elemental ruthenium in P63/mmc, ordered alloy formed by replacing 1 out of every 16 Ru atoms with Re, neutral Ru15Re supercell, space group P-6m2, uniaxial tension along [0001], all other stress components relaxed by r2SCAN meta-GGA -> transverse strain perpendicular to the loading direction and to [2-1-10] at 1% tensile strain -0.2 %, transverse strain perpendicular to the loading direction and to [2-1-10] at 2.5% tensile strain -0.5 %, transverse strain perpendicular to the loading direction and to [2-1-10] at 5% tensile strain -1.0 %, transverse strain perpendicular to the loading direction and to [2-1-10] at 7.5% tensile strain -1.3 %, transverse strain perpendicular to the loading direction and to [2-1-10] at 8.8% tensile strain -1.5 %, transverse strain perpendicular to the loading direction and to [2-1-10] at 10% tensile strain -1.6 %
pristine (001) facet of m-ZrO2, Cl atom (bonded to 2 Zr of the surface) of reacted SiMe3Cl (split into C3H9Si (on O) and Cl (on Zr)), adsorbate coverage of 0.93 per nm² by HSE06 ΔSCF on r²SCAN+rVV10 geometries (remark: its lab check passed, but had no case like this; the surface is metastable, as it has a lower form; other products may be lower) -> binding energy E_b of the chlorine 2p3/2 level with respect to the vacuum level of the surface without adsorbates (calibrated to one measured line) 204.14 eV
ferroelectric orthorhombic hafnium(IV) oxide, defect pair of substitutional C on the O site and substitutional Sc on the Hf site (C_O–Sc_Hf), charge +2, at a 3-fold site of O, C1 symmetry, local vibrational mode: the 2nd highest of 2, an asymmetric O-C-O stretch by r2SCAN meta-GGA (remark: its lab check passed, but had no case like this) -> Δω_harm (¹²C→¹³C at defect C) -20.3 cm⁻¹
beta-Ga2O3 in C2/m, Be on Ga's site, charge 0, spin 1/2, on the Ga site with 4 O at a mean 1.84 Å, about Cs symmetry, nucleus: Ga with 4 O at 1.83 to 1.88 Å, 4.38 Å from the atom with the most spin by HSE06 hybrid DFT -> ⁶⁹Ga quadrupolar coupling constant C_Q 18.0 MHz, quadrupole asymmetry parameter 0.47, site spin magnetisation (Voronoi-cell integration) 0.000 electrons
Si on Hf's site near the interface of monoclinic HfO2(001) on amorphous SiO2, 1.3 Å into monoclinic HfO2 from interface 1, site bonded to 7 O by HSE06 hybrid DFT (remark: one site in one model; a metastable level; involves a charge at which the stack's own anions bond to each other; this method missed its lab check; includes rebonding) -> mass-weighted structural difference between the equilibrium geometries in charge states +2 and +1 11.5 amu^½ Å
bare bixbyite Y2O3(111), O atom (bonded to Mo, and to Y of the surface) of intact adsorbed MoO2Cl2, coverage 0.52 per nm² by r²SCAN on r²SCAN+rVV10 geometries (remark: partly dissociated, with a bond stretched by over 18%; at best metastable, as a reacted form is lower) -> O Bader charge (ground state) -0.95 e
amorphous Si3N4 with 4.3 NH2/nm² and 4.3 NH/nm², band of the symmetric N-H stretch of NH2 bonded to Si (2 modes per cell) at the reacting site before the step N-H* + Hf(NMe2)4 → N-Hf(NMe2)3* + HNMe2, slab model with a cell area of 1.2 nm² by DFT (PBEsol) (remark: not checked against measurements; one small patch, and a learned potential made the glass; rough, from few k-points) -> absolute IR intensity A per cell (E ∥ surface, both directions summed) 8.5 km/mol
extra Tl atom in FSG dielectric (SiOF) (7% F), ensemble mean over amorphous models, lowest-energy site in each by r2SCAN meta-GGA (remark: not checked against measurements; the glass is a bond-switching model; a charge between them is left out, as it didn't stay on the guest; inside a band) -> trap level E_t − E_v (+1/+3) -1.74 eV
amorphous gallium zinc oxide with an atomic Ga:Zn ratio of 5:1, H atom (neighbours Ga at 1.55 Å (which has 3 O); nearest O at 2.47 and 2.66 Å) at an O vacancy holding one H (charge +1; as H on metal; the missing O was bonded to 3 Ga; nearest metals Ga at 1.8 Å, Ga at 2.1 Å, Ga at 2.9 Å, Ga at 3.1 Å and Ga at 3.7 Å) by LAK on r²SCAN geometries (remark: such values missed their lab check, which had only other elements; a learned potential made the glass; includes a lasting rearrangement of the glass) -> nuclear quadrupole coupling constant C_Q of ²H 0.078 MHz, η (EFG) 0.07
hydroxylated rutile-SnO2(110) carrying 4.7 terminal OH nm⁻² and 4.7 bridging OH nm⁻², reaction O-H* + Sn(hmds)2 → O-Sn(hmds)* + SiMe3(NHSiMe3) (first ligand exchange; hmds = bis(trimethylsilyl)amido), 1.29 nm² simulation cell by r²SCAN+rVV10 (remark: crowded by its periodic images; other bonds change too; sensitive to the slab's thickness) -> Bader charge of reacting H (TS) 0.60 e, Bader charge of reacting Sn (TS) 1.48 e, Bader charge of reacting N (TS) -2.10 e
rutile magnesium difluoride in P42/mnm, interstitial Ag (Ag_i), dopant-favourable growth limit, μ_Ag − μ_Ag(elemental) = 0 eV by r²SCAN with HSE06 band edges (remark: a lower state may be missing; the guest may have taken a host atom's site; not checked against measurements) -> formation energy at the VBM for charge state +1 -0.68 eV, formation energy at the VBM for charge state -1 13.84 eV, ΔH_f (E_F = E_VBM + E_g/2) 4.06 eV
elemental silicon in Fd-3m, brittle cleavage parallel to the (110) crystallographic plane, cleaved between atomic layers spaced 1.92 Å apart by r²SCAN+rVV10 on r²SCAN geometries (remark: not checked against measurements; the clean faces are a reconstruction, which may need heat to form) -> Griffith work of fracture after relaxation in a 1×1 in-plane cell (both fracture surfaces together) 3.73 J/m2
H-covered diamond(110), reaction H* → H(g) (desorption of a radical) at a surface C atom, 1.07 nm² cell by rev-vdW-DF2//r²SCAN+rVV10 (remark: not checked against measurements) -> desorption energy 4.34 eV
hydroxylated α-cristobalite SiO2(101) (single silanols, 4.9 OH/nm²), O atom (in C3H9O5Si; bonded to O and Si) of the adsorbed product of the step O-SiMe(OMe)2* + O3 → O-Si(OMe)2(OOOMe)* (earlier: SiMe(OMe)3 binds at O-H and loses OMe as MeOH), adsorbate coverage of 0.61 per nm² by r²SCAN+rVV10 (remark: the product may have lower forms) -> d(O–O) 1.52 Å, d(O–Si) 1.65 Å, vertical position with respect to the top non-H surface atom prior to adsorption 2.4 Å
CuAu-I ordered InGaAs2 in P-4m2, Br interstitial migration, an ordered alloy, path: the lowest for long-range travel within one plane, charge +1 by HSE06 hybrid DFT (remark: a rival form or path lies close; not checked against measurements) -> minimum eigenvalue of ΔP_ij = P_ij(saddle) − ⟨P_ij(ground state)⟩, averaged over orientations, P being the elastic dipole tensor (positive for expansion) -2.5 eV, intermediate principal component of the activation elastic dipole, saddle point minus orientation-averaged ground state (positive if it expands the crystal) -0.9 eV, largest principal value of the saddle-point elastic dipole tensor relative to the orientationally averaged ground-state dipole tensor (positive for lattice expansion) 8.9 eV
Ru1 Ti1 in Pm-3m, substitutional Fe on the Ti site (Fe_Ti), chemical-potential range limited by precipitation of the pure elements or by vacancies forming spontaneously, without other compounds as competing phases by RPBE on r²SCAN geometries (remark: not checked against measurements) -> heat of solution of bulk iron at the Ru-rich limit 0.23 eV, heat of solution of bulk iron at the Ti-rich limit 1.72 eV
gas-phase abstraction Rh(MeCp)(chd) + NH2 → Rh(cyclo[CH2CHCHCHCHCH])(MeCp) + NH3, chd: 1,3-cyclohexadiene by PW6B95-D3(BJ)//ωB97X-D3(BJ) (remark: the same calculation in ωB97M-V missed its lab check on transition metals' reaction enthalpies) -> enthalpy of reaction at 298 K -110.9 kJ/mol
hexagonal La2O3(0001) hydroxylated to 10.0 OH groups/nm², Cl atom (bonded to Hf) of intact adsorbed HfCl4, adsorbate coverage of 0.83 per nm² by r²SCAN on r²SCAN+rVV10 geometries (remark: one of several forms of this termination; the surface is metastable, as it has a lower form; a bond of the surface opens; a little less sure, as it converged slowly) -> Bader charge of Cl with the core hole (hole charge included) 0.06 e, increase in the adsorbate's Bader electron population with the core hole (an overestimate of the charge transfer) 0.20
two α-In2Se3-type In2S3 layers, the upper one fourfold side up and the lower one fourfold side down, sliding from AbBcA BaCcB to AbBcA CbAaC stacking, 4 GPa out-of-plane compression, bottom-to-top site notation, anions capitalized by r²SCAN+rVV10 (remark: not checked against measurements) -> magnitude of ΔV across a lone α-In2Se3-type In2S3 layer on this lattice 1.64 V
MoS2 (2H polytype, P63/mmc) containing 5.8×10²⁰ P atoms per cm³ on 1.56% of its S lattice sites, layered bulk, periodic dopants (q = 0), undoped r2SCAN+rVV10 cell, w/o SOC by r²SCAN on r²SCAN+rVV10 geometries (remark: not checked against measurements) -> ΔE_VBM (doped minus undoped, host cores aligned) 0.069 eV, remaining spectral weight at the top of the valence band 96 %, VBM weight on P 2.5 %, CBM shift upon doping, with host-core alignment 0.019 eV, remaining spectral weight at the bottom of the conduction band 98 %, phosphorus character of the conduction band edge 0.2 %
amorphous InGaZnO4 with 6.9 OH/nm², band of the rock of CH3 bonded to C (mixed with the twist of CH2 bonded to C and Zn; the lower in wavenumber of 2 such; 2 modes per cell) at the reacting site before the step O-H* + O-ZnEt* → (O)2Zn* + C2H6 (earlier: ZnEt2 binds at O-H and loses Et as C2H6), slab model with a cell area of 1.2 nm² by r²SCAN+rVV10 (remark: not checked against measurements; one small patch, and a learned potential made the glass) -> infrared intensity I_⊥ (per cell, field perpendicular to the surface plane) 0.6 km/mol
reaction Al(CH3CH(CH2)CH3)2(CH3)* → Al(CH3CH(CH2)CH3)(CH3)* + CH3CH(CH2)CH3* on Al-terminated D023-ZrAl3(110) by optB88-vdW//rev-vdW-DF2 (remark: this method puts whole depositions too far uphill) -> energy of reaction with all species adsorbed separately -0.11 eV
AlN(0001) with 3 F per 4 outermost Al atoms, ligand transfer F* + BCl3 → Cl* + BFCl2, which hands Cl to a top Al atom (originally bonded to 3 N and 3 F), in-plane supercell area: 1.33 nm2 by r²SCAN+rVV10 (remark: the polar slab has an unscreened field) -> difference in zero-point energy between the transition state and the adsorbed state (TS minus adsorbed) 0.01 eV, zero-point vibrational energy correction to the TS energy, with separated reactants as the zero of energy 0.06 eV, change in zero-point energy on adsorption, before reaction 0.05 eV, ZPE(separated products) − ZPE(separated reactants) 0.02 eV
Pd at the Σ9 (111)/(-1-15) asymmetric [1-10] tilt boundary of an fcc Cu bicrystal, solute swapped for a Cu atom 1.2 Å from the plane of the boundary, one per 1.00 nm² of boundary area by r2SCAN meta-GGA (remark: this method missed its lab check) -> segregation energy ΔE_seg from a bulk Cu substitutional site (negative if bound) -0.19 eV
Zr(NMe2)4 adsorbed on bare wurtzite ZnO(10-10), undissociated, 0.54 molecules/nm² by ωB97M-V//r²SCAN+rVV10 (remark: not checked against measurements) -> adsorption energy, defined as E(adsorbate/surface) − E(surface) − E(free adsorbate) -4.32 eV
gaseous SiF(NMe2), name: (dimethylamido)fluorosilicon by binary-encounter-Bethe (BEB) theory on G0W0 levels//ωB97X-D3(BJ) (remark: not checked against measurements) -> total EI cross section (70 eV) 12.3 Å², total EI cross section (100 eV) 12.1 Å², total EI cross section (200 eV) 9.77 Å², total EI cross section (500 eV) 5.81 Å², total EI cross section (1000 eV) 3.54 Å²
aqueous conversion of [Cu(C2H4NO2)(H2O)] (T-shaped, singlet, ligand bound by 1 O on N and 1 carbonyl O, protonated at amide N) to [Cu(C2H4NO2)(H2O)2] (T-shaped, singlet, ligand bound by 1 amide N, protonated at O on N), balanced by liquid water; ligand, in any protonation state: acetohydroxamate by ωB97M-V/SMD//B3LYP-D4 with 12 explicit outer waters and a learned potential's vibrations (remark: not checked against measurements; unsure by about 10 kJ/mol) -> standard Gibbs energy change at 25 °C 8.0 kJ/mol
Al(C2H5)3* → Al(C2H5)2* + C2H5* on Cl-precovered, Al-terminated RuAl(100) (5.6 Cl/nm²), periodic surface cell of 1.07 square nanometres by r²SCAN+rVV10//rev-vdW-DF2 (remark: the same calculation in rev-vdW-DF2 missed its lab check on clean surfaces' barriers; the search may have missed a lower arrangement of the layer) -> E_TS − E_IS, with the adsorbed reactant as initial state 0.40 eV
interstitial H near the interface of SiO2 on relaxed Si0.25Ge0.75(001), in Si0.25Ge0.75, 0.6 Å from interface 2, bonds to 2 Si in charge state +1, to 1 Si in charge state -1 by TASK (remark: one site in one model; its rebonding leaves an atom further out short of a bond; the same calculation in HSE06 missed its lab check) -> trap energy E_T − E_V for the +1/-1 transition, with respect to the Si0.25Ge0.75 valence band 0.12 eV
heavily oxygen-doped 4H-SiC (P6_3mc) with 1.56% carbon-site substitution (7.6×10²⁰ cm⁻³), periodic array of neutral dopants, site beside 4 Si (quasi-cubic), at the undoped r2SCAN lattice, lowest competing form, site symmetry m by r2SCAN meta-GGA (remark: not checked against measurements) -> energy relative to the preferred form with site symmetry m 0.08 eV, average bond length around O 2.041 Å, shortest O nearest-neighbor distance 1.676 Å, longest bond length around O 2.408 Å, shift of O away from its nominal lattice site 0.72 Å
In-Ga-Zn oxide (amorphous, 1:1:4 metal atomic ratio), In atom (bonded to 5 O; to 6 O without the defect; 3.41 Å from the defect) at interstitial H (charge -1; as a hydroxyl; nearest metals Zn at 2.4 Å, Ga at 2.6 Å, Zn at 2.6 Å, Ga at 2.7 Å and Zn at 2.8 Å) by LAK on r²SCAN geometries (remark: such values missed their lab check, which had only other elements; a learned potential made the glass; the structure isn't a minimum in HSE06; it may ionize in a larger cell; metals trap two of the electrons, and in HSE06 such forms are almost never as stable as charge +1; includes a lasting rearrangement of the glass; the sign means little, as η is near 1) -> QCC C_Q for In-115 253 MHz
layered hexagonal AlN (layers constrained to be planar) with 25% of the cations replaced by Y atoms that fill adjacent basal planes one after another, no external stress, supercell composition Al36Y12N48 by r2SCAN meta-GGA (remark: not checked against measurements) -> unit-cell parameter a 3.593 Å, unit-cell edge c 4.273 Å